Simulation summary

Task: estimate the PET-MAD-S 1.6 (machine-learned potential) result for Cd2HgSeTe2 [P3m1].
Answer: lowest optical-branch frequency at the BZ center (negative for an imaginary mode) 15.84 cm^-1

Task: estimate the DFT-PBEsol result for AlVC2 [R3m].
Answer: lowest optical-branch frequency at the BZ center (negative for an imaginary mode) 204.3 cm^-1

Task: estimate the Stillinger-Weber (force field) result for Cd4HgS5 [R3m].
Answer: lowest optical-branch frequency at the BZ center (negative for an imaginary mode) 44.42 cm^-1

Q: What does PET-MAD-S 1.6 (machine-learned potential) give for SnSi5 [I-4m2]?
A: The lowest optical-branch frequency at the BZ center (negative for an imaginary mode) is 96.23 cm^-1.

Task: estimate the SevenNet-l3i5 (machine-learned potential) result for FePtNi2 [P-6m2].
Answer: lowest optical-branch frequency at the BZ center (negative for an imaginary mode) 74.29 cm^-1

Q: What does DFT-PBEsol give for Ta2NbN3 [Amm2]?
A: The lowest optical-branch frequency at the BZ center (negative for an imaginary mode) is 149.6 cm^-1.

Q: What does PET-MAD-S 1.6 (machine-learned potential) give for WMoC [P21/c]?
A: The lowest optical-branch frequency at the BZ center (negative for an imaginary mode) is 96.28 cm^-1.

Q: What does PET-OMat-S (machine-learned potential) give for Ge7C [P3m1]?
A: The lowest optical-branch frequency at the BZ center (negative for an imaginary mode) is 48.81 cm^-1.

Task: estimate the PET-OMat-S (machine-learned potential) result for Fe2SeTe [P-6m2].
Answer: lowest optical-branch frequency at the BZ center (negative for an imaginary mode) 83.18 cm^-1

Task: estimate the DFT-PBEsol result for HgZnSe2 [P3m1].
Answer: lowest optical-branch frequency at the BZ center (negative for an imaginary mode) 29.20 cm^-1

Q: What does SevenNet-l3i5 (machine-learned potential) give for MgZnF4 [Cmmm]?
A: The lowest optical-branch frequency at the BZ center (negative for an imaginary mode) is 75.40 cm^-1.

Task: estimate the PET-OMAD-S+D3(BJ) (machine-learned potential) result for Bi3SbSe3Te3 [Pm].
Answer: lowest optical-branch frequency at the BZ center (negative for an imaginary mode) 40.71 cm^-1

Q: What does DFT-PBE give for Sr4In2PN [Amm2]?
A: The lowest optical-branch frequency at the BZ center (negative for an imaginary mode) is 38.49 cm^-1.

Task: estimate the DFT-PBE result for InGaNAs [P3m1].
Answer: lowest optical-branch frequency at the BZ center (negative for an imaginary mode) 48.27 cm^-1

Task: estimate the DFT-PBE result for NaScPd2 [P4/mmm].
Answer: lowest optical-branch frequency at the BZ center (negative for an imaginary mode) 84.33 cm^-1

Q: What does PET-OMAD-S (machine-learned potential) give for Ga3PAsSb [Imm2]?
A: The lowest optical-branch frequency at the BZ center (negative for an imaginary mode) is 62.19 cm^-1.